DFT results

r2SCAN gives Ga-site-doped GaSb (F-43m) with 5.5×10²⁰ Sn atoms per cm³ (3.12% of that sublattice) (periodic array of neutral dopants, at the undoped r2SCAN+rVV10 lattice) (remark: the same calculation in HSE06 missed its lab check) an optical effective mass change with SOC relative to the value without SOC (undoped host, rigid bands, equal electron count) of 1 %.
optB88-vdW//rev-vdW-DF2 gives Al(CH$_{3}$)$_{2}$Cl* → Al(CH$_{3}$)$_{2}$* + Cl* on I-precovered, Al-terminated Al$_{3}$Ta(110) (5.7 I/nm²) (1.4 nm² cell) (remark: the same calculation in rev-vdW-DF2 missed its lab check on clean surfaces' barriers; the layer rearranges into a higher form than its reference, and a lower one may exist; any barrier to entering the layer is left out) a transition-state level on the energy profile, with the gas-phase reactant as zero of -0.52 eV.
r2SCAN+rVV10//rev-vdW-DF2 predicts that NiCp(NO) adsorbed on Al-terminated Ni2Al3(10-11) (remark: the same calculation in rev-vdW-DF2 missed its lab check; some starts fell apart, so it may be short-lived) has a binding energy to the surface (negative if bound) of -3.61 eV and a formation energy E$_{f}$ with respect to solid nickel and gaseous CH$_{4}$, NH$_{3}$, H$_{2}$O and H$_{2}$ of 6.78 eV.
PBEsol gives a single Ag adatom on Ir(110) a closest Ir separation at the diffusion saddle point (lowest-barrier hop) of 2.62 Å, a height h at the TS of the most favorable hop, above the top atom of the clean surface of 1.74 Å, a QTAIM (Bader) charge at the saddle point of the lowest-barrier hop of 0.16 e and an absolute Hirshfeld spin moment of the adatom at the saddle point of the easiest hop of 0.00 μB.
HSE06 on r2SCAN geometries predicts that Si3Ge (P-4m2) with Mg on 2.08% of the Si sites (7.5×10²⁰ cm⁻³) (ordered alloy, periodic array of neutral dopants, site beside 2 Si and 2 Ge, at the undoped r2SCAN lattice, site symmetry mm2, no spin-orbit coupling) (remark: not checked against measurements; its carriers are neither clearly free nor bound; the valence band edge is ill-defined) has a shift on doping of the fourth-lowest level into which the valence band edge splits (minority spin) of 0.470 eV and a spectral weight of the fourth-lowest level into which the valence band edge splits (minority spin) of 31 %.
HSE06 on r2SCAN geometries predicts that an In atom (bonded to 5 O; to 6 O without the defect; 2.61 Å from the defect) at an O vacancy (charge +2; the missing O was bonded to 4 In; nearest metals In at 2.1 Å, In at 2.2 Å, In at 2.4 Å, In at 2.6 Å and In at 3.5 Å) in amorphous In-Ga oxide (In:Ga = 3:1) (remark: such values missed their lab check, which had only other elements; a learned potential made the glass; the structure isn't a minimum in HSE06) has a C_Q (e²qQ/h) of ¹¹⁵In of 376 MHz.
r2SCAN predicts that nitrogen on the oxygen site near the interface of a-Al$_{2}$O$_{3}$ on a-InGaZn$_{4}$O$_{7}$ (6.4 Å into the amorphous InGaZn4O7 from interface 1, at a site bonded to 1 Ga + 1 In + 2 Zn) (remark: one site in one model; the glass itself may hold the carrier; includes a wider rearrangement of the stack; the same calculation in HSE06 missed its lab check) has a (+2/+1) charge transition level above the VBM of amorphous InGaZn$_{4}$O$_{7}$ of 0.59 eV and a (+1/-1) charge transition level above the VBM of amorphous InGaZn$_{4}$O$_{7}$ of 0.54 eV.
PBEsol gives $\mathrm{Sb_{i}}$ in wurtzite BeO (P6$_{3}$mc, No. 186) (in the lowest form on its migration path) (remark: a rival form or path lies close; not checked against measurements) a P$_{min}$ (q = -1, E$_{F}$ at VBM), lowest principal value of the elastic dipole tensor P$_{ij}$ (P > 0 for expansion) of 35.2 eV, an intermediate principal double-force moment of the defect (elastic dipole, positive = expansive), charge -1, Fermi level at the top of the valence band of 46.5 eV and a largest elastic dipole eigenvalue at charge -1, Fermi energy at the valence-band maximum (positive if the lattice expands) of 62.1 eV.
HSE06 on r2SCAN geometries gives an O atom (bonded to 2 In and 2 Zn; to 2 In and 1 Zn without the defect; 3.27 Å from the defect) at interstitial H (charge -1; as a hydroxyl; nearest metals Zn at 2.6 Å, Zn at 2.7 Å, In at 2.7 Å, Ga at 3.0 Å and Zn at 3.2 Å) in amorphous 2:1:2 indium-gallium-zinc oxide (remark: such values missed their lab check; a learned potential made the glass; it may ionize in a larger cell; metals trap two of the electrons, and in HSE06 such forms are almost never as stable as charge +1; includes a lasting rearrangement of the glass) a ¹⁷O quadrupolar coupling constant C_Q of 2.67 MHz.
transition-state theory with Eckart tunneling on ωB97M-V//ωB97X-D3(BJ) predicts that the gas-phase ligand exchange Ir(Me-amd)(CO)2 + SiH3N(CH3)2 → Ir(N(CH3)2)(CO)2 + SiH3N(C(CH3)(NCH3))(CH3) (Me-amd: N,N'-dimethylacetamidinate) (remark: not checked against measurements; a far lower saddle may exist) has a log₁₀ reaction probability per collision (100 °C, high-pressure limit) of -17.0, a log₁₀ reaction probability per collision (200 °C, high-pressure limit) of -15.1, a log₁₀ reaction probability per collision (300 °C, high-pressure limit) of -13.7 and a log₁₀ reaction probability per collision (400 °C, high-pressure limit) of -12.8.
LAK on r2SCAN+rVV10 geometries gives MoTe$_{2}$ (2H polytype, P63/mmc) containing 5.4×10²⁰ Ge atoms per cm³ on 2.08% of its Te lattice sites (bulk layered crystal, periodic array of neutral dopants, at the undoped r2SCAN+rVV10 lattice, no spin-orbit coupling) (remark: not checked against measurements) a ΔE$_{V}$ on doping (host-core aligned) of -0.021 eV, a Bloch character retained by the valence band edge of 94 %, a percentage contribution of germanium to the valence band maximum (VBM) of 0.2 %, a conduction-band shift ΔE$_{c}$ relative to the undoped crystal, aligned at the host cores of 0.003 eV, an unfolded spectral weight of the conduction band minimum of 92 % and a Ge contribution to the conduction band minimum of 0.6 %.
RPBE predicts that an ordered alloy with Ge on 1 of 16 W sites in W (Im-3m) (neutral W15Ge cell of symmetry Pm-3m, in tension along [100], other stresses relaxed) has a true stress at 13.8% elongation of 21.7 GPa, a true stress at 15% elongation of 21.6 GPa and a true stress at 17.5% elongation of 19.8 GPa.
r2SCAN predicts that $\mathrm{B_{i}}$ in ordered Mg$_{0.125}$Zn$_{0.875}$Se (F-43m, No. 216) (an ordered alloy) (remark: the guest may have taken a host atom's site) has a boron Bader net charge at a total defect charge of +3 of 0.78 e.
rev-vdW-DF2 predicts that the reaction HfH(NH2)Cl2* → HfHCl2* + NH2* on Hf/N-terminated HfN(100) (remark: this method puts whole depositions too far uphill) has a ΔE$_{rxn}$ (species adsorbed separately) of 1.24 eV.
r2SCAN + one-dimensional multiphonon theory with HSE06 coupling predicts that $\mathrm{N_{O}}$–$\mathrm{V_{Zn}}$ in ZnO (net spin 1 μB at charge 0 and 2 μB at charge -1, in a metastable form at charge 0) (remark: one charge is never the lowest (negative U); may be a broken-symmetry spin state; such values missed their lab check badly, and real capture can be far faster) has an electron trapping cross-section at 300 K, direct multiphonon mechanism, trap charge 0 before capture of 1.5e-21 cm².
ωB97M-V/C-PCM//B3LYP-D4 gives the aqueous cleavage of the Si-O bond of SiF3-OSiH3 (a cluster model of SiO2) by OH⁻ (2 further explicit waters, etchant at 1 mol/L, associative path) (remark: this method missed its lab check) a Gibbs free energy of the reactant complex relative to the separated reactants at 25 °C of 33.8 kJ mol⁻¹, a free energy of intermediate 1 (adduct) at 25 °C with respect to the separated reactants of -98.5 kJ mol⁻¹, a Gibbs free energy change ΔG on going from the separated reactants to the second TS (Si–O bond formation) at 25 °C of -70.0 kJ mol⁻¹, a G(INT2, adduct) − G(separated reactants) at 25 °C of -68.9 kJ mol⁻¹, a ΔG‡(TS3) relative to separated reactants (Si–O scission + 2 H transfers, 25 °C) of -24.8 kJ mol⁻¹ and a Gibbs energy ΔG of the post-reactive complex relative to the reactants at infinite separation (25 °C) of -94.2 kJ mol⁻¹.
harmonic transition-state theory on rev-vdW-DF2 predicts that the reaction COH* → OH* + C* on Si-terminated ZrSi2(021) (axes c < a < b) (remark: this method missed its lab check on barriers) has a log10 of the forward rate constant in s⁻¹ at 200 °C of 9.0, a log10 of the forward rate constant in s⁻¹ at 300 °C of 9.6, a log10 of the forward rate constant in s⁻¹ at 400 °C of 10.0 and a common logarithm of the rate constant of the back reaction in s⁻¹ per site, at 300 °C and unit coverages of -7.7.
ωB97M-V/SMD//B3LYP-D4 gives the third transition state in the aqueous oxidation of the Si-H bond of SiF3-H by H2O2 with NH3 (3 further explicit waters, etchant at 1 mol/L, its parts already together, multistep oxidation; at this point: H-O forms, Si-H breaks, O-O breaks and H transfer) (remark: probably too high, as this functional overestimates saddles with a long O-O bond) a Wiberg bond index of the Si–H bond to the leaving group of 0.49, a q$_{IAO}$(central Si) of 1.81 e and a leaving-hydrogen IAO charge of -0.16 e.
HSE06-D3(BJ)//r2SCAN+rVV10 predicts that the reaction O-H* + O-NbCl4* → (O)2NbCl3* + HCl (later ligand exchange; following O-H* + NbCl5 → O-NbCl4* + HCl; the grafted Nb is bonded to one O and one OH of the surface) on amorphous SiO$_{2}$ surface with an OH density of 4.1 nm⁻² (1.45 nm² cell) (remark: not checked against measurements; one patch of a glass that a learned potential made) has an overall reaction energy, products separated of 0.77 eV, a ΔE$_{rxn}$ (separated products, best site found) of 0.64 eV, an E$_{rxn}$, adsorbed final state, no desorption of 0.41 eV and a product desorption energy of 0.36 eV.
B2GP-PLYP-D3(BJ)//ωB97X-D3(BJ) gives the gas-phase dissociative ionization e⁻ + BMe2(dmae) → BMe(dmae) + CH3⁺ + 2 e⁻ (dmae: 2-dimethylaminoethoxo) (remark: not checked against measurements) a thermochemical threshold E$_{th}$(0 K) of 13.80 eV.
optB88-vdW on rev-vdW-DF2 geometries predicts that an ordered monolayer of the phosphonic acid C6H6F9O3P (R-PO(OH)2 → RPO3H* + ½ H2, R = 1H,1H,2H,2H-perfluorohexyl) on uncoated TiN(100) substrate (3.2 molecules per nm², 2 per cell) (remark: not checked against measurements) has a per-molecule reaction energy ΔE$_{r}$ (from the uncoated surface and gaseous reactant, ΔE$_{r}$ < 0 favorable) of -3.87 eV.
RPBE//rev-vdW-DF2 gives the reaction Cu(s) + HI(g) → CuI(s) + 1/2 H2(g) (remark: not checked against measurements) an electronic energy of reaction of -0.27 eV, a thermodynamic driving force as ΔG of reaction at 200 °C, each gas at 1 bar of 0.12 eV, a thermodynamic driving force as ΔG of reaction at 300 °C, each gas at 1 bar of 0.19 eV and a thermodynamic driving force as ΔG of reaction at 400 °C, each gas at 1 bar of 0.26 eV.
PBEsol on HSE06 geometries gives $\mathrm{Ir_{Zr}}$ in monoclinic ZrO$_{2}$ (P2$_{1}$/c, No. 14) (charge +2, spin 3/2, about C1 symmetry, nucleus: O with 1 Ir at 1.98 Å and 3 Zr at 2.23 to 2.42 Å, 1.98 Å from the atom with the most spin) an isotropic ¹⁷O HFCC of -2.44 MHz, an electron–nuclear dipolar coupling constant T for ¹⁷O (A∥ = A$_{iso}$ + 2T) of 4.12 MHz, a ¹⁷O nuclear quadrupole coupling e²Qq/h of -4.18 MHz and a spin density integrated over the atom's Voronoi cell of 0.149 electrons.
PBEsol ΔSCF on HSE06 geometries gives a Si atom (bonded to 1 H at 1.67 Å, 1 O at 1.70 Å, 2 Si at 2.31 to 2.32 Å and 1 Ge at 2.36 Å; bonded to the added H; 2.5 Å into the Si0.5Ge0.5 from the interface) at interstitial H (charge -1; 3.3 Å into the Si0.5Ge0.5 from the interface) in a stack of SiO$_{2}$-capped Si$_{0.5}$Ge$_{0.5}$(001) pseudomorphically strained to silicon (remark: atoms' shifts narrowly missed their lab check; one small model of the interface; the alloy is an ordered stand-in; the frozen core made Si's shifts 12% too large in test molecules) a XPS binding-energy shift of Si 2p from the same atom's defect-free value of -0.88 eV, an initial-state Si 2p binding energy shift relative to the same atom in the defect-free structure of -0.78 eV and a final-state component of the Si 2p CLS vs. the same atom in the defect-free cell of -0.10 eV.
r2SCAN+rVV10 gives the band of the symmetric C-H stretch of CH2 bonded to C and Zn (mixed with the antisymmetric C-H stretch of CH3 bonded to C; one mode per cell) at the reacting site after the step ZnEt2 → ZnEt* + Et* on bare rhodium (111) substrate (1.0 nm² cell) (remark: the product may have lower forms) a bond length averaged over the stretching bonds of 1.095 Å and a bond-parallel Cartesian force constant k$_{∥}$ between the two bonded atoms of 29.6 eV/Å².
PBEsol on HSE06 geometries gives $\mathrm{Be_{Al}}$–$\mathrm{V_{N}}$ in AlN (charge +1, spin 1/2, about Cs symmetry) a combined contribution of all aluminum atoms to the net spin magnetisation of 0.66 electrons, a combined contribution of all beryllium atoms to the net spin magnetisation of 0.05 electrons and a combined contribution of all nitrogen atoms to the net spin magnetisation of 0.28 electrons.
HSE06 on r2SCAN+rVV10 geometries gives wurtzite AlN with 12.5% Ga and 12.5% La on the cation sublattice (stress-free, one quasi-random Al36Ga6La6N48 cell, uniform polarization reversal through the layered hexagonal structure) (remark: not checked against measurements) a ferroelectric switching barrier of 303.7 meV per formula unit.
r2SCAN on HSE06 geometries gives C on O's site next to Sc on Hf's site in monoclinic HfO2 (P21/c) (charge +2, spin 1/2, on the O site with 3 Hf at a mean 2.08 Å, about C1 symmetry, nucleus: Hf with 7 O at 2.07 to 2.21 Å, 2.9 Å from the atom with the most spin) (remark: the isotropic part lacks core polarization) an isotropic hyperfine coupling constant of ¹⁷⁷Hf of 18.0 MHz and a dipolar ¹⁷⁷Hf hyperfine coupling constant T (A∥ = a$_{iso}$ + 2T) of 1.91 MHz.
r2SCAN on r2SCAN+rVV10 geometries predicts that a C atom (bonded to H, 2 C and Ru; one of 4 alike) of intact adsorbed Ru(EtCp)2 on bare Mo(110) (coverage 0.89 per nm²) (remark: partly dissociated, with a bond stretched by over 18%) has a ground-state q$_{Bader}$(C) of -0.20 e and a peak-to-peak variation of the initial-state carbon 1s shift among like atoms of 0.11 eV.
ωB97M-V//ωB97X-D3(BJ) gives the gas-phase ligand exchange MoHCp(CO)3 + AlCl3 → MoHCl(CO)3 + AlCpCl2 (remark: not checked against measurements) a TS enthalpy at 298 K relative to separated reactants (singlet pathway, step 1 of 2) of 69.8 kJ mol⁻¹.
r2SCAN gives an O vacancy near the interface of amorphous SiO2 on β-Ga2O3(-201) (1.2 Å into the β-Ga2O3 from interface 2, total charge +1, reaction: H in the O vacancy → the vacancy + H on a nearby anion) (remark: one path at one site in one model; may include a change elsewhere in the stack; not checked against measurements) a forward reaction barrier of 2.14 eV, an activation energy of the reverse reaction of 0.53 eV and an energy of the final state relative to the initial state of 1.61 eV.
r2SCAN predicts that an O atom (bonded to 2 Ga and 1 Zn; 2.65 Å from the defect) at an O vacancy holding one H (charge -1; as H on metal; the missing O was bonded to 2 In, 1 Ga and 1 Zn; nearest metals Ga at 2.1 Å, In at 2.1 Å, Zn at 2.5 Å, In at 2.5 Å and In at 3.6 Å) in amorphous 3:2:1 indium-gallium-zinc oxide (remark: not checked against measurements; a learned potential made the glass; metals trap two of the electrons, and in HSE06 such forms are almost never as stable as charge +1; includes a lasting rearrangement of the glass; without the cell's charged background, about 0.2 eV higher per unit of positive charge; with the core hole its sign may differ) has an initial-state chemical shift of the O 1s binding energy from its mean in the defect-free film of 0.04 eV and an initial-state O 1s core-level binding energy shift relative to the same atom in the defect-free structure of -0.12 eV.